Computed values

PbSnTe2 (Amm2), 2D slab, 1L by PBEsol (remark: doubtful) -> IP 4.18 eV
thallium hexachloroplatinate (Fm-3m), (111) face, film 22.4 angstroms in thickness by r²SCAN -> IP 7.05 eV
double perovskite BYNO, (110) face, film 8.9 angstroms in thickness by PBEsol -> IP 5.36 eV
PbCd3S4 (Cm), (010) surface, 6.3 Å film by HSE06 -> IP 5.61 eV
silver tetrabromomercurate (I-42m), (101) face, film 10.7 angstroms in thickness by TASK -> IP 6.87 eV
CdS3Zn2 (Cc), (010) face, film 17.6 angstroms in thickness by PBEsol -> IP 5.96 eV
Br2CsIn (C2/c), (001) face, film 16.7 angstroms in thickness by r²SCAN -> IP 4.57 eV
Cs3F6Ir (C2/m), (010) face, film 9.6 angstroms in thickness by r²SCAN -> IP 3.86 eV